Q: What does HSE03 give for Zn$_2$AgCu$_2$Ca (space group P$\bar{3}$m1)?
A: The D(E) averaged from about 0.2 eV below to about 0.2 eV above E$_F$ is 0.316 states/eV per atom, the VRH shear modulus G is 32.00 GPa, the Young's modulus E in the Hill approximation is 81.35 GPa, the elastic stiffness constant C$_{11}$ is 130.6 GPa, the elastic stiffness constant C$_{12}$ is 48.22 GPa and the elastic stiffness constant C$_{13}$ is 33.75 GPa.

Q: What does vdW-DF2 give for WZrSe$_2$Te$_2$ (space group P3m1)?
A: The D(E) averaged from about 0.2 eV below to about 0.2 eV above E$_F$ is 0.394 states/eV per atom.

Task: estimate the DFT (r2SCAN) result for hexagonal SnNi$_3$.
Answer: D(E) averaged from about 0.2 eV below to about 0.2 eV above E$_F$ 0.579 states/eV per atom and relative energy E$_{rel}$ (reference: Pm$\bar{3}$m structure) 1.94 meV/atom

Q: What does HISS+SOC give for SnPt$_3$Ca$_2$ (space group R$\bar{3}$m)?
A: The D(E) averaged from about 0.2 eV below to about 0.2 eV above E$_F$ is 0.319 states/eV per atom.

Q: What does hybrid DFT (HSE06) give for AlCu$_2$PdPt$_2$Ti$_3$ (space group Amm2)?
A: The D(E) averaged from about 0.2 eV below to about 0.2 eV above E$_F$ is 0.615 states/eV per atom.

Task: estimate the DFT (r2SCAN) result for ZrTi$_2$Mg (space group P4mm).
Answer: D(E) averaged from about 0.2 eV below to about 0.2 eV above E$_F$ 0.787 states/eV per atom, Drude plasma energy ħω_p averaged over directions 2.672 eV, basal-plane Drude plasma energy ħω_p 2.775 eV, ħω_p,c 2.455 eV, ρ × λ (directional average) 20.70 10⁻¹⁶ Ω m² and in-plane ρ$_0$ × λ (⊥ c) 19.03 10⁻¹⁶ Ω m²

Q: What does DFT (LDA) give for Pt$_5$V (space group P4/mmm)?
A: The D(E) averaged from about 0.2 eV below to about 0.2 eV above E$_F$ is 1.194 states/eV per atom.

Q: What does DFT (r2SCAN) give for PbHf$_2$C MAX phase (+1.5% biaxial strain parallel to (0001), zero out-of-plane strain)?
A: The D(E) averaged from about 0.2 eV below to about 0.2 eV above E$_F$ is 0.370 states/eV per atom, the strain-induced change in total energy is 8.357 meV/atom and the mean in-plane stress σ$_∥$ (positive = tensile) is 4.830 GPa.

Task: estimate the HISS result for Ag$_3$Si (space group Pmm2).
Answer: D(E) averaged from about 0.2 eV below to about 0.2 eV above E$_F$ 0.224 states/eV per atom and average v$_F$ 11.61 10⁵ m/s

Q: What does vdW-DF3-opt1 give for SnTiTe$_4$ (space group P3m1)?
A: The D(E) averaged from about 0.2 eV below to about 0.2 eV above E$_F$ is 0.613 states/eV per atom.

Q: What does r²SCAN+rVV10 give for TlZr$_4$Sc (space group Cmmm)?
A: The D(E) averaged from about 0.2 eV below to about 0.2 eV above E$_F$ is 0.959 states/eV per atom.

Q: What does DFT (r2SCAN) give for AgYAs (space group P6$_3$/mmc)?
A: The D(E) averaged from about 0.2 eV below to about 0.2 eV above E$_F$ is 0.568 states/eV per atom.

Task: estimate the WC result for Ni$_3$PtGe$_2$ (space group P4mm).
Answer: D(E) averaged from about 0.2 eV below to about 0.2 eV above E$_F$ 0.235 states/eV per atom

Q: What does HSEsol give for Pd$_5$CdAs (space group P4/mmm)?
A: The D(E) averaged from about 0.2 eV below to about 0.2 eV above E$_F$ is 0.247 states/eV per atom.

Q: What does r²SCAN+rVV10 give for ScTiW4 (space group F-43m)?
A: The D(E) averaged from about 0.2 eV below to about 0.2 eV above E$_F$ is 0.716 states/eV per atom.

Task: estimate the DFT (r2SCAN) result for AlPtRuMg (space group F$\bar{4}$3m).
Answer: D(E) averaged from about 0.2 eV below to about 0.2 eV above E$_F$ 0.295 states/eV per atom, average v$_F$ 8.343 10⁵ m/s, Drude plasma energy ħω_p averaged over directions 6.208 eV and ρ × λ (directional average) 10.82 10⁻¹⁶ Ω m²

Q: What does DFT (PBEsol) give for YSc$_3$O (space group Pm$\bar{3}$m) (pressure: 0.5 GPa)?
A: The D(E) averaged from about 0.2 eV below to about 0.2 eV above E$_F$ is 1.459 states/eV per atom.

Task: estimate the TASK result for Nb$_4$N$_5$ (space group I4/m) (biaxial ε$_∥$ = +0.8%, (001) plane).
Answer: D(E) averaged from about 0.2 eV below to about 0.2 eV above E$_F$ 0.204 states/eV per atom

Task: estimate the AM05 result for Sn$_2$AgTe$_3$ (space group Immm) (+1% uniaxial strain parallel to [010]).
Answer: D(E) averaged from about 0.2 eV below to about 0.2 eV above E$_F$ 0.401 states/eV per atom

Task: estimate the hybrid DFT (HSE06) result for Cu$_3$V (space group Pm$\bar{3}$m) (using the VIr$_3$ cell parameters).
Answer: D(E) averaged from about 0.2 eV below to about 0.2 eV above E$_F$ 0.236 states/eV per atom, spin polarization near the Fermi level -14.76 % and largest local magnetic moment (spin contribution) 2.808 Bohr magnetons

Q: What does hybrid DFT (HSE06) give for Pt6Ge2Si (space group P-62m)?
A: The D(E) averaged from about 0.2 eV below to about 0.2 eV above E$_F$ is 0.159 states/eV per atom.

Task: estimate the DFT (PBEsol) result for Au$_2$Nb$_3$ (space group I4/mmm) (+3% uniaxial strain parallel to [100]).
Answer: D(E) averaged from about 0.2 eV below to about 0.2 eV above E$_F$ 0.667 states/eV per atom, strain-induced change in total energy 5.903 meV/atom and uniaxial normal stress (compression negative) 3.578 GPa

Q: What does HISS+SOC give for PtAu3 (space group C2/m) (-2.4% biaxial strain in the (001) plane)?
A: The D(E) averaged from about 0.2 eV below to about 0.2 eV above E$_F$ is 0.316 states/eV per atom, the average v$_F$ is 9.290 10⁵ m/s, the strain-induced change in total energy is 4.437 meV/atom and the mean in-plane stress σ$_∥$ (positive = tensile) is -1.710 GPa.

Q: What does WC give for NiFe$_2$Re (space group P4/mmm) (pressure: 2.5 GPa) (remark: doubtful: it relaxed to a cell whose proportions differ from the given one's by over 8%)?
A: The D(E) averaged from about 0.2 eV below to about 0.2 eV above E$_F$ is 1.005 states/eV per atom, the average v$_F$ is 2.711 10⁵ m/s, the spin polarization near the Fermi level is 11.44 % and the largest local magnetic moment (spin contribution) is 0.733 Bohr magnetons.